DFT results

Calculations on Cd2PbP2 (space group P-4m2) with PBE yield an elastic constant C33 of 101.4 GPa and an elastic constant C44 of 6.32 GPa.
With PBE, we obtain for In2BAs3 (space group P3m1) an elastic constant C33 of 141.1 GPa, an elastic constant C44 of 26.79 GPa, a Poisson's ratio (Hill average) of 0.315, a Vickers hardness (empirical estimate) of 3.691 GPa, a longitudinal speed of sound in a polycrystal of 4.129 km/s and a transverse speed of sound in a polycrystal of 2.148 km/s.
With PBE+D3(BJ), we obtain for 2H-ZnSe an elastic constant C33 of 122.8 GPa, an elastic constant C44 of 21.97 GPa, a Poisson's ratio (Hill average) of 0.314, a longitudinal speed of sound in a polycrystal of 4.338 km/s, a transverse speed of sound in a polycrystal of 2.261 km/s and an elastic Debye temperature of 265.3 K. Experimentally, ZnSe (F-43m) has a Poisson's ratio of 0.29, a longitudinal speed of sound of 4.27 km/s (298 K) and a transverse speed of sound of 2.46 km/s. Experimentally, ZnSe (cubic, F-43m) has a Debye temperature of 270 K (single crystal).
With r2SCAN, we obtain for BaNbS3 (space group P6_3/mmc) an elastic constant C33 of 155.1 GPa, an elastic constant C44 of 1.14 GPa and a Poisson's ratio (Hill average) of 0.392.